DFT results

## ligand swap between CpMo(CO)2(C3H5) and BCl₃ in the gas phase, forming CpMo(CO)2Cl + BCl₂CH₂CHCH₂
ωB97X-D3(BJ) results
Mo–C interatomic distance for the bond that reacts in the first reactant: 2.20 Å
Mayer bond order (MBO) of the reactive Mo–C bond in the first reactant: 1.98
Hirshfeld atomic charge on molybdenum in reactant 1: 0.38 e
B–Cl interatomic distance for the bond undergoing reaction in the second reactant: 1.74 Å
Mayer bond order of the reacting B-Cl bond in the second reactant: 1.33
Hirshfeld partial charge on the B atom of the second reactant: 0.16 e

## SiC (No. 216), in compression along [110], other stresses relaxed
r²SCAN results
remark: past the first instability in r2SCAN
bond distance r_Si–C (bond stretched most by the load, compressive strain 14%): 1.859 Å
bond distance r_Si–C (bond stretched most by the load, compressive strain 16%): 1.852 Å
bond distance r_Si–C (bond stretched most by the load, compressive strain 18%): 1.846 Å
bond distance r_Si–C (bond stretched most by the load, compressive strain 20%): 1.842 Å
bond distance r_Si–C (bond stretched most by the load, compressive strain 20.8%): 1.842 Å
bond distance r_Si–C (bond stretched most by the load, compressive strain 22%): 1.843 Å

## baddeleyite-type HfO₂, Hg-for-Hf substitution, charge -3, spin 1/2, about C1 symmetry, nucleus: Hg with 6 O at 2.28 to 2.59 Å, part of the defect and with the most spin
DD-PBE0 on HSE06 geometries results
remark: this charge is never the stable one
Voronoi spin population of the atom: 0.450 electrons

## gas-phase reaction CH2CCHNH2 → CHCCHNH2 + H
RPBE//PBE0-D3(BJ) results
remark: not checked against measurements
molar enthalpy of reaction at 298 K: 336.7 kJ mol⁻¹

## AlN, As-for-Al substitution, net spin 0 μB at charge +2 and 1 μB at charge +1
HSE06 results
remark: one charge is never the lowest (negative U)
offset ΔQ of the potential energy curve minima for charge states +2 and +1: 1.55 amu^½ Å
maximum atomic displacement between charge states +2 and +1: 0.29 Å

## shorted FeCAP made of (001)-oriented Pca21 Hf₀.₅Zr₀.₅O₂ and W(110) electrodes, 8 cation planes thick, ordered alloy, bcc W strained to fit the film, abrupt single-domain model, polarization counted from cubic fluorite, with 1/2 O added and 1/2 H added for each outermost cation at its top interface
RPBE on r2SCAN+rVV10 geometries results
remark: not checked against measurements; such voltages were far off in lab checks, mostly with the wrong sign
built-in potential V_bi (n-type Schottky barrier at the top electrode minus that at the bottom, at D = 0): -0.11 V

## alpha-Al2O3 (R-3c), Hg on Al's site, net spin 1 μB at charge +2 and 2 μB at charge +1
HSE06 results
remark: such values missed their lab check
PL band width W(0 K) for electron capture by the +2 state: 0.68 eV

## rhombohedral perovskite LaAlO₃, Ca–Mg defect pair (Ca_La–Mg_Al), charge 0, atom: Mg with 6 O at 1.96 to 2.14 Å, part of the defect
HSE06 ΔSCF on r2SCAN geometries results
remark: such values missed their lab check, which had only other elements; the frozen core may make Mg's shifts 10 to 20% too large
Mg 2p core-level binding energy shift relative to substitutional Mg on the Al site in charge state -1: 0.45 eV